Simulation summary

We ran HISS on the (010) surface plane of orthorhombic Zr₆IrCu₅ (No. 65) (20.4-Å-thick slab) and found that its calculated electronic band gap is 0.00 eV. We ran vdW-DF-C09 on tetragonal La₄Ag₃Cu (No. 123) and found that its D(E) averaged from about 0.2 eV below to about 0.2 eV above EF is 1.153 states/eV per atom.